First-principles data

CrGaS2Cl2, 2D form, on the lattice of CrGaS2Br2 / r²SCAN / maximum spin magnetic moment on a single atom: 2.995 Bohr magnetons
hexagonal WTi2ReS8 (space group P-6m2), +1.6% biaxial strain in the (0001) plane, other dimensions held / GGA-PBE (remark: doubtful: the cells may be in different spin or electronic states, so their differences needn't come from the stated change) / maximum spin magnetic moment on a single atom: 0.000 Bohr magnetons
Fe3AsO7 (space group R3m) / GGA-PBE / maximum spin magnetic moment on a single atom: 4.023 Bohr magnetons
tetragonal CoZnTe2 (space group P-4m2), -1.5% biaxial strain in the (001) plane / BLYP / maximum spin magnetic moment on a single atom: 1.759 Bohr magnetons